With PBEsol on HSE06 geometries, we obtain for the point defect Au_Ge in argutite (germanium dioxide) (charge -1, spin 1, about D2h symmetry, nucleus: Au with 6 O at 2.07 to 2.08 Å, part of the defect and with the most spin) an atomic spin population (Voronoi partitioning) of 0.906 electrons.

With DFT-r2SCAN, we obtain for a Zn atom (neighbours O at 1.90, 1.95 and 2.01 Å; H at 1.66 Å; nearest metal Zn at 2.81 Å; 1.66 Å from the defect) at an O vacancy holding one H (charge -1; as H on metal; the missing O was bonded to 4 Zn; nearest metals Zn at 1.7 Å, Zn at 2.0 Å, Zn at 2.3 Å, Zn at 2.7 Å and Zn at 3.3 Å) in a-GaZnO (Ga:Zn = 1:2) (remark: not checked against measurements; a learned potential made the glass; it may ionize in a larger cell; metals trap two of the electrons, and in HSE06 such forms are almost never as stable as charge +1; includes a lasting rearrangement of the glass; without the cell's charged background, about 0.2 eV higher per unit of positive charge; with the core hole its sign may differ) an initial-state Zn 1s core-level shift (CLS) from the mean Zn binding energy in the defect-free film of 0.64 eV and a ΔEB(Zn 1s, initial state) with respect to the same site in the defect-free cell of 0.60 eV.

Calculations on the aqueous cleavage of the Si-O bond of Si(OH)3-OB(OH)3⁻ (a cluster model of borosilicate glass) by HF with H3PO4 (3 additional explicit water molecules, 1 M preassociated etchant, associative pathway) with r2SCAN-D4/SMD//B3LYP-D4 (remark: this method missed its lab check) yield a ΔG of the reactant complex vs. separated reactants (25 °C) of -40.7 kJ/mol, a first transition-state free energy referenced to the reactants at infinite separation (silicon–fluorine bond formation, 25 °C) of 15.6 kJ/mol, a Gibbs free energy of the first intermediate (adduct) relative to the separated reactants at 25 °C of -2.5 kJ/mol, a G(INT2, adduct) − G(separated reactants) at 25 °C of -15.2 kJ/mol, a Gibbs free energy of TS3 (Si-O bond cleavage) relative to the separated reactants at 25 °C of -8.1 kJ/mol and a ΔG of the product complex vs. separated reactants (25 °C) of -38.2 kJ/mol.

With r2SCAN+rVV10, we obtain for the band of the bend of OH bonded to Hf and Zr (the higher in wavenumber of 2 such; one mode per cell) at the reacting site after the step Hf-O-H* + Zr(NMe2)4 → Hf-O-Zr(NMe2)3* + HNMe2 (earlier: HfCl4 binds at O-H and loses Cl as HCl, then H2O replaces the grafted group's Cl with OH, releasing HCl (three times)) on α-cristobalite SiO2(101) with a single-silanol density of 4.9 nm⁻² (cell area 1.6 nm²) (remark: not checked against measurements; the product may have lower forms) an infrared intensity I⊥ (per cell, field perpendicular to the surface plane) of 0.3 km/mol.

With r2SCAN + harmonic transition-state theory, we obtain for an interfacial O vacancy in the SiO2/Si(001) model 3 (0.1 Å into the amorphous SiO2 from interface 1, total charge 0, reaction: Si-Si + H2O → Si-OH + H-Si) (remark: one path at one site in one model; only H's modes are counted; no tunnelling; not checked against measurements) a forward H/D kinetic isotope effect at 125 °C of 3.9, a forward H/D kinetic isotope effect at 400 °C of 2.4, a kr,H/kr,D at 125 °C of 1.8 and a kr,H/kr,D at 400 °C of 1.6.

Calculations on gaseous AlCl3(NMe3) (name: trichloro(trimethylamine)aluminium) with G0W0@ωB97X-D3(BJ)//ωB97X-D3(BJ) (remark: not checked against measurements) yield a binding energy of occupied level 14, counted from the highest, with levels of like energy grouped of 24.3 eV, a binding energy of occupied level 15, counted from the highest, with levels of like energy grouped of 24.3 eV, a binding energy of occupied level 16, counted from the highest, with levels of like energy grouped of 24.6 eV and a binding energy of occupied level 17, counted from the highest, with levels of like energy grouped of 30.4 eV.

With rev-vdW-DF2//r2SCAN+rVV10, we obtain for the reaction BCl3 → BCl2* + Cl* (dissociative adsorption) on bare α-Al2O3(0001) (1.37 nm² cell) (remark: r2SCAN+rVV10 missed its lab check on barriers; the product has a lower form) a backward reaction barrier of 0.18 eV.

With harmonic transition-state theory on r2SCAN+rVV10//rev-vdW-DF2, we obtain for the N(CH3)2 elimination step Al(N(CH3)2)(EtCp)* ⟶ Al(EtCp)* + N(CH3)2* on a CoAl(110) slab with mixed Al/Co termination (remark: the same calculation in rev-vdW-DF2 missed its lab check on barriers; an adsorbate's ring lies on the surface, and has nearly left its metal; the slab's lower magnetic state isn't used) a log10(k1/s⁻¹), forward step, T = 200 °C of 1.5, a log10(k1/s⁻¹), forward step, T = 300 °C of 3.6 and a log10(k1/s⁻¹), forward step, T = 400 °C of 5.0.

Calculations on an ordered monolayer of the phosphonic acid C11H25O4P (R-PO(OH)2 → RPO3H* + ½ H2, R = 11-hydroxyundecyl) on clean Ni(111) single-crystal surface (molecules packed at 4.81 per nm², 1 to a cell) with r2SCAN+rVV10 on rev-vdW-DF2 geometries (remark: this kind of calculation missed its lab check; such changes were mostly too negative) yield a change in work function after coating (Δφ) of -0.60 eV.

Calculations on the point defect F_S in Zn4SeS3 (P-43m, No. 215) (alloy with ordered site occupancies) with DFT-HSE06 yield a closest fluorine–zinc distance, charge state +1 of 2.00 Å, an off-center distance of the F dopant, charge state +1 of 0.61 Å, a closest fluorine–zinc distance, charge state -1 of 1.97 Å and an off-center distance of the F dopant, charge state -1 of 1.18 Å.

With BEEF-vdW on rescaled rev-vdW-DF2 geometries, we obtain for inward diffusion of B at the Ni-terminated δ-Ni2Si(100) surface (b<a<c axes, B at 1.9 atoms per nm², from the minimum-energy site in the 0–2.15 Å depth range to the minimum-energy site in the 2.15–4.3 Å depth range) (remark: not checked against measurements; a whole plane shifted sideways, so it may depend on the slab's size) an overall activation energy (no ZPE) of 2.05 eV.

With HSE06 ΔSCF on r2SCAN+rVV10 geometries, we obtain for a C atom (in C4H10Al; bonded to 3 H and C; 1.5 Å above the adsorbate-free surface's top heavy atom) of reacted AlEt3 (split into C4H10Al (on O) and C2H5 (on Zn)) on hydroxyl-covered wurtzite-type ZnO(0001) bearing 5.6 bridge-bonded OH groups per square nanometer (coverage 0.92 × 10¹⁴ cm⁻²) (remark: not checked against measurements; the slab has an unscreened polarization field; other products may be lower) a C 1s binding energy shift relative to C bonded to 3 H and C in gas-phase AlEt3 of -2.23 eV.

With r2SCAN on HSE06 geometries, we obtain for As_N-As_N in gallium nitride (charge +1, spin 1/2, about Cs symmetry, nucleus: Ga with 3 N at 1.92 Å and 1 As at 2.34 Å, 2.34 Å from the atom with the most spin, mean of 2 alike) a CQ(⁶⁹Ga) of 26.1 MHz and an atomic spin population (Voronoi partitioning) of 0.066 electrons.

With PBE0-D3(BJ)/SMD//B3LYP-D4, we obtain for the aqueous cleavage of the Si-O bond of Si(CH3)3-OSi(OH)3 (a cluster model of a silylated oxide or low-k film) by H3PO4 with H3O⁺ (1 M pre-complexed etchant, +3 explicit H2O, direct reaction, no adduct formed) (remark: this method missed its lab check) a ΔG of the reactant complex vs. separated reactants (25 °C) of 20.3 kJ/mol and a ΔG of the product complex vs. separated reactants (25 °C) of 7.9 kJ/mol.

Calculations on Ga migration by the interstitial mechanism in zinc-blende InP (F-43m) (path: the lowest for long-range travel, charge +3) with DFT-HSE06 (remark: the same calculation in r2SCAN missed its lab check) yield a ΔP_min, lowest principal value of the transition-state elastic dipole tensor less the orientational average of the ground-state one (P > 0 for expansion) of 1.0 eV, a ΔP2 (ΔP1 ≤ ΔP2 ≤ ΔP3), principal values of the saddle-point elastic dipole minus the orientation-averaged ground-state dipole, positive = expansive of 5.4 eV and a largest eigenvalue of ΔPij = Pij(saddle) − ⟨Pij(ground state)⟩ averaged over orientations (positive for lattice expansion) of 6.1 eV.

With HISS, we obtain for Vac_O-H_i in HZO (Pc, No. 7) (on the O sublattice with 2 Hf and 2 Zr neighbours, average bond length 2.19 Å, total magnetization 1 μB for q = 0 and 0 μB for q = -1, in a metastable structure at q = 0) (remark: one charge is never the lowest (negative U); such values missed their lab check) a structural relaxation energy of the q = 0 state from the atomic positions of the q = -1 state of 1.14 eV and a structural relaxation energy of the q = -1 state from the atomic positions of the q = 0 state of 1.03 eV.

Calculations on V_O at the 180° (010) domain wall in orthorhombic Pca2_1 HfO2 (with the tetragonal pattern reversed and the polar layers in register, which is locally Pbca, at -2% biaxial strain across the polar axis, charge +2, defect at (0.25, 0.75, 0.25) of the non-polar parent's cell, 3-fold O site, one defect per 52 Å² of wall) with PBEsol on r2SCAN+rVV10 geometries (remark: not checked against measurements; uncorrected for its images' field, which can attract the wall) yield a trapping energy of the defect at the domain wall, positive if attractive of -0.004 eV and a defect energy offset between the two domains, magnitude of 0.000 eV.

Calculations on a suspended 0.96 nm diameter [110]-oriented nanowire of ruthenium monosilicide (Pm-3m, No. 221) (24-atom Ru12Si12 repeat unit, axial transport at 300 K) with DFT-r2SCAN (remark: not checked against measurements) yield a ballistic conductance at -0.2 eV relative to the Fermi level of 7.24 G₀, a ballistic conductance at -0.1 eV relative to the Fermi level of 7.00 G₀, a ballistic conductance at +0.1 eV relative to the Fermi level of 6.71 G₀ and a ballistic conductance at +0.2 eV relative to the Fermi level of 6.08 G₀.

Calculations on the reaction Ge-Se + H2S → Ge-SH + H-Se of one molecule with one Ge-Se bond in glassy GeSe2 (before reaction, molecule next to a 2.36 Å scissile bond chosen as representative, where the attacked germanium has 4 Se ligands and the leaving selenium binds 2 Ge at 102° to the bond) with r2SCAN+rVV10 (remark: a learned potential made the glass) yield a Bader atomic charge Q of the attacked germanium centre of 0.97 e, a leaving Se Bader charge of -0.47 e, an atoms-in-molecules (AIM) net charge of the molecule's sulfur of 0.03 e and a net Bader charge on the transferring H of -0.03 e.

Calculations on an In atom (bonded to 6 O at 2.10 to 2.25 Å) in a-InGaO (In:Ga = 1:1) (quenched structure 7, no defects) with LAK on r2SCAN geometries (remark: such values missed their lab check, which had only other elements; a learned potential made the glass) yield a ¹¹⁵In quadrupolar coupling constant C_Q of 60 MHz.

Calculations on the band of the skeletal bend at Zr bonded to six O (mixed with the skeletal bend at Zr bonded to seven O; symmetric Hf-O stretch of O bonded to Hf and two Zr; one mode per cell) at the reacting site after the step O-H* + HfCl4 → O-HfCl3* + HCl on hydroxylated m-ZrO2(001) with 7.5 bridging OH/nm² (cell area 1.1 nm²) with rev-vdW-DF2 (remark: such values missed their lab check in r2SCAN+rVV10; the product may have lower forms) yield a band position (harmonic approximation) of 600 cm^-1.

With LC-ωPBE-D3(BJ)/SMD//B3LYP-D4, we obtain for the aqueous cleavage of the Si-N bond of Si(NH2)3-NH2 (a cluster model of silicon nitride) by HF (no further explicit waters, etchant at 1 mol/L, associative path) (remark: this method missed its lab check) a ΔG of the reactant complex vs. separated reactants (25 °C) of -26.2 kJ/mol, a ΔG‡(TS1) vs. separated reactants (Si–F formation + H transfer, 25 °C) of 10.9 kJ/mol, a free energy ΔG of the reaction intermediate referenced to infinitely separated reactants (adduct, 25 °C) of -65.2 kJ/mol, a ΔG‡(TS2) with respect to the separated reactants for Si–N bond scission at 25 °C of -48.2 kJ/mol and a ΔG of the product complex vs. separated reactants (25 °C) of -72.9 kJ/mol.

Calculations on a freestanding 1.09 nm (110) film of Al3Ru2 (I4/mmm, No. 139) (5-atomic-layer film with current flowing along [1-1-1] at 300 K) with PBEsol + non-self-consistent spin-orbit coupling on rescaled r2SCAN geometries (remark: not checked against measurements) yield a G_ball/W (ΔEF = -0.2 eV) of 4.36 G₀/nm, a G_ball/W (ΔEF = -0.1 eV) of 4.53 G₀/nm, a G_ball/W (ΔEF = +0.1 eV) of 4.95 G₀/nm and a G_ball/W (ΔEF = +0.2 eV) of 5.20 G₀/nm.

With r2SCAN on HSE06 geometries, we obtain for Au_Si-Mn_i in silicon (charge +1, spin 3/2, about C3v symmetry, nucleus: Si with 4 Si at 2.34 to 2.35 Å, 4.84 Å from the atom with the most spin, mean of 3 alike) (remark: may be spin-contaminated; sensitive to the k-mesh) an atomic spin population (Voronoi partitioning) of 0.017 electrons.